With PBEsol, we obtain for TaPd₆Zn [P4/mmm] (under 9 GPa pressure) (remark: doubtful) an electronic density of states near the Fermi level (within about 0.2 eV) of 0.413 states/eV per atom.